a-InGaZnO₄ (low density, 4.75 g/cc), Ga atom (bonded to 4 O; 3.02 Å from the defect) at an O vacancy (charge 0; the missing O was bonded to 2 In and 1 Zn; nearest metals Zn at 1.6 Å, In at 1.9 Å, In at 2.5 Å, Ga at 3.0 Å and Ga at 3.5 Å) by LAK on r2SCAN geometries (remark: such values missed their lab check; a learned potential made the glass) => NQCC C_Q for Ga-71 -17.7 MHz